When Rh_i in a-SiBCN:H (8% H) (net charge -1, Fermi energy at midgap, cell average over ground-state sites) is calculated with HSE06 on r²SCAN geometries (remark: not checked against measurements; the glass is a bond-switching model; the guest binds to a flaw of the glass in some cells; the glass settled further in some cells), the solution energy (against a free Rh atom) is -4.41 eV.